Within r²SCAN+rVV10, amorphous Si80Y14Mg6 oxynitride with 50% N (remark: a learned potential made the glass) is found to have an electronic dielectric constant of 3.40 and a static dielectric constant of 8.98.

Within r²SCAN+rVV10, non-crystalline Al0.6Hf0.4O1.7 (remark: a learned potential made the glass) is found to have an electronic dielectric constant of 3.52 and a static dielectric constant of 12.8.

Within r²SCAN+rVV10, non-crystalline AlSiBOxNy (Al:Si:B = 65:19:16, O:N = 62:38) (remark: a learned potential made the glass) is found to have an electronic dielectric constant of 3.24 and a static dielectric constant of 8.22.

non-crystalline In0.61Ga0.32Zn0.07O1.47 was studied in r²SCAN+rVV10 (remark: a learned potential made the glass), where its electronic dielectric constant equals 4.19 and its static dielectric constant equals 14.9.